Calculated properties

h-boron nitride (P6$_3$/mmc), nearest-neighbor O$_{N}$–Mg$_{B}$ pair, 0 charge state, lattice parameters fixed at experimental values by DFT (r2SCAN) → QTAIM charge of a single N atom 3.0 Å away from the defect centre -2.27 e, QTAIM charge of a single B atom 3.0 Å away from the defect centre 2.22 e, average net Bader charge of 2 boron atoms at a distance of 3.1 Å from the defect centre 2.21 e, average net Bader charge of 2 nitrogen atoms at a distance of 3.4 Å from the defect centre -2.23 e
amorphous SnO2, one He atom, at one cell's bottleneck, in a ring of 5 Sn and 5 O atoms, centred 1.83 Å from the nearest atom of the undisturbed glass, closest contact He to O 2.13 Å by r2SCAN+rVV10 (remark: a learned potential made the glass) → jump distance 4.0 Å, maximum net host-atom displacement Δr$_{max}$ for the jump 0.3 Å, activation energy for that single hop out of the shallower well (coarser computational settings) 0.26 eV, ΔE‡ for that one hop from the deeper to the shallower site (coarser settings) 0.97 eV
F-transfer step from adsorbed SiH$_2$F$_2$ to the Pt(111) surface, SiH$_2$F$_2$* → SiH$_2$F* + F* by optB88-vdW//rev-vdW-DF2 (remark: the same calculation in rev-vdW-DF2 missed its lab check; it probably has a faster way to split; only an estimate, as no saddle converged; a reactant or product has no intact minimum) → saddle-point energy with respect to the gaseous reactant 0.57 eV
amorphous In-Ga-Zn-O (In:Ga:Zn = 2:1:2), O vacancy holding one H (charge 0; as H on metal; the missing O was bonded to 1 In and 3 Zn; nearest metals Zn at 1.8 Å, Zn at 2.3 Å, Zn at 2.3 Å, In at 3.1 Å and Zn at 3.6 Å) by hybrid DFT (HSE06) (remark: not checked against measurements; a learned potential made the glass) → energy above the average of the two neighbouring charge states (positive values indicate a form that is never stable) 1.54 eV
atomic Cl coadsorbed with a pre-existing CH$_3$ adlayer (7.9 nm⁻²) on Si-terminated TaSi$_2$(10$\bar{1}$2), periodic surface cell of 1.53 square nanometres by rev-vdW-DF2 (remark: the surface itself rearranges; the layer has a lower arrangement that the search missed) → adsorbate net charge from Bader charge analysis -0.64 e, Δφ on adsorption 0.07 eV, highest harmonic vibrational frequency of the adsorbate 238 cm^-1
OH-terminated α-cristobalite SiO$_2$(101) (4.9 single silanols/nm²), etch step (*O)SiF3 + HF(g) + NH3(g) → *OH + NH3(g) + SiF4(g) (HF breaking the last Si-O back bond, with NH3 as the proton's relay; once the site has reacted with 2 HF), in-plane supercell area: 1.63 nm2 by transition-state theory on r2SCAN+rVV10 (remark: this method missed its lab check on barriers; a higher saddle may lie on the way; a lower path may exist; the products lie above the transition state) → log10(k/s⁻¹) from the adsorbed state at 25 °C -1.7, log10(k/s⁻¹) from the adsorbed state at 250 °C 4.7, log10(k/s⁻¹) from the adsorbed state at 600 °C 8.1
a-InGaO (In:Ga = 1:5), Ga atom (bonded to 4 O; 3.57 Å from the defect) at an O vacancy (charge +2; the missing O was bonded to 3 Ga; nearest metals Ga at 1.6 Å, Ga at 2.4 Å, Ga at 3.1 Å, In at 3.3 Å and Ga at 3.6 Å) by DFT (r2SCAN) (remark: not checked against measurements; a learned potential made the glass; includes a lasting rearrangement of the glass; without the cell's charged background, about 0.2 eV higher per unit of positive charge; with the core hole its sign may differ) → initial-state chemical shift of the Ga 1s binding energy from its mean in the defect-free film 0.38 eV, initial-state chemical shift of the Ga 1s XPS binding energy from the same atom's defect-free value -0.18 eV
COOH adsorbed on Ru(10-15) precovered with 1.8 PhEt per nm², 1.69 nm² cell, PhEt: ethylbenzene by rev-vdW-DF2 → d$_{min}$(O–Ru), adsorbate O to surface Ru 2.15 Å, d$_{min}$(C–Ru), adsorbate C to surface Ru 2.02 Å, max. O-C bond length (adsorbate) 1.36 Å, intramolecular O–H bond length of the adsorbed species 0.98 Å